Simulation summary

bare monoclinic HfO2(-111), N atom (bonded to 2 N, and to Hf of the surface) of intact adsorbed benzotriazole, coverage 0.76 per nm²; r²SCAN ΔSCF on r²SCAN+rVV10 geometries (remark: not checked against measurements; at best metastable, as a reacted form is lower); initial-state part of the N 1s shift (relative to N bonded to 2 N in gaseous benzotriazole): 2.38 eV
adsorbate-free (111) surface of CoSi$_2$ with Si/Co/Si as its top three atomic layers, N atom (bonded to 2 C and Ta; N-C 1.45 to 1.46 Å, N-Ta 1.98 Å) of intact adsorbed Ta(NMe2)5, coverage 0.91 per nm²; r²SCAN ΔSCF on r²SCAN+rVV10 geometries (remark: not checked against measurements; at best metastable, as a reacted form is lower); initial-state part of the N 1s shift (relative to N bonded to 2 C and Ta in gaseous Ta(NMe2)5, a mean over 5 such atoms, after adding the adsorbate-free surface's work function): 2.71 eV
SiO2 on the polar faces of GaN, N atom (bonded to 4 Ga at 1.87 to 1.98 Å; 2.0 Å from the defect's centre; 1.6 Å into the GaN from the interface at the Ga face (0001) of GaN) at a Ga dangling bond (backed by three N) (charge 0; spin moment 1 μB; 0.7 Å into the GaN from the interface at the Ga face (0001) of GaN) in a stack; PBEsol ΔSCF on HSE06 geometries (remark: atoms' shifts narrowly missed their lab check; one small model of the interface); initial-state term of ΔE$_B$(N 1s) relative to the same atom in the defect-free model: 0.10 eV; final-state relaxation contribution to the N 1s BE shift vs. the same atom with no defect: -0.14 eV
Si0.5Ge0.5(100), with OH on each dimer's Si and H on its Ge, on alternate sides of the row, N atom (in F2N; bonded to 2 F, and to Ge of the surface) of reacted NF3 (split into F2N (on Ge) and F (on Si)), coverage 0.82 per nm²; r²SCAN ΔSCF on r²SCAN+rVV10 geometries (remark: not checked against measurements; one random arrangement of the alloy; other products may be lower); N 1s binding-energy shift excluding final-state relaxation, relative to N coordinated to 3 F in gaseous NF$_3$: -4.16 eV
Si$_3$N$_4$(0001) (β phase, NH$_2$: 6.0 nm⁻², NH: 6.0 nm⁻²), N atom (in C4H12N2Sb; bonded to 2 C and Sb; one of 2 alike) of the adsorbed product of the step N-H* + Sb(NMe2)3 → N-Sb(NMe2)2* + HNMe2, coverage 0.67 per nm²; r²SCAN ΔSCF on r²SCAN+rVV10 geometries (remark: not checked against measurements; the product may have lower forms); initial-state part of the N 1s shift (relative to N bonded to 2 C and Sb in gaseous Sb(NMe2)3): -0.30 eV